Calculated properties

| compound | space group | functional | remark | result |
|---|---|---|---|---|
| RbKZn2P2 | P-3m1 | DFT-LDA | - | ΔE_f -0.46 eV atom⁻¹ |
| Cs4I3F | Pm-3m | PET-OMAD-S (machine-learned potential) | - | bulk modulus B_0 11 GPa |
| Ti2W2C3 | I4/mmm | r²SCAN | - | phonon-limited basal-plane resistivity at 300 K 38.45 μΩ cm; phonon-induced electrical resistivity in the c direction at 300 K 58.08 μΩ cm; electron-phonon coupling constant λ 0.840; electron mean free path at 300 K 2.667 nm |
| NaCa2SbO | P4/mmm | SOGGA | without LO-TO splitting | top zone-centre optical mode 364 1/cm |